Computed values

1. triclinic Ce1 Hf3 O8 (space group P1, #1): r2SCAN (remark: signs depend on the cell's orientation) second-order non-linear optical coefficient d14 -1.24 pm/V, second-order non-linear optical coefficient d12 0.80 pm/V, second-order non-linear optical coefficient d33 -0.74 pm/V, second-order non-linear optical coefficient d32 0.10 pm/V